Computed values

* K4Ba4AsP3 [P-43m]: LDA (remark: doubtful: it includes the strain energy of another functional's geometry) ΔE_mix vs. F-43m KBaP and F-43m KBaAs 0.992 meV/atom